Simulation summary

Q: What does r2SCAN+D4 give for orthorhombic AlGaTe<sub>2</sub> (Pna2<sub>1</sub>)?
A: The formation energy is -0.29 eV atom⁻¹.

Q: What does r2SCAN+U give for tetragonal Mo<sub>2</sub>Lu<sub>2</sub>O<sub>7</sub> (I4<sub>1</sub>/a)?
A: The formation energy is -2.91 eV atom⁻¹.

Q: What does DFT-r2SCAN give for Te4O11F2 (C2221)?
A: The incompressibility is 135 GPa.

Q: What does r2SCAN+U give for triclinic GaCoCa<sub>2</sub>O<sub>5</sub> (P1)?
A: The magnetization M is 0.00 μ_B/atom.